When rhombohedral Au₁₂Pd₅Ba₂ (#166) is calculated with r2SCAN, the formation energy per atom is -0.37 eV/atom.

We ran r2SCAN on tetragonal AgLi₂SbS₄ (#82) and found that its formation energy per atom is -0.72 eV/atom.

We ran r2SCAN+rVV10 on monoclinic TlCs₅I₆ (#12) and found that its formation energy per atom is -1.58 eV/atom.

When cubic Mo₃Nb (#225) is calculated with r2SCAN, the formation energy per atom is -0.09 eV/atom.

We ran r2SCAN on rhombohedral Co₃Th (#166) and found that its formation energy per atom is -0.04 eV/atom.

When monoclinic InMgKAs₂ (#12) is calculated with r2SCAN+rVV10, the formation energy per atom is -0.62 eV/atom.

When monoclinic Sn₆SeS₅ (#12) is calculated with r2SCAN+rVV10, the formation energy per atom is -0.43 eV/atom.

We ran r2SCAN on hexagonal GaAu₂Sc (#194) and found that its formation energy per atom is -0.66 eV/atom.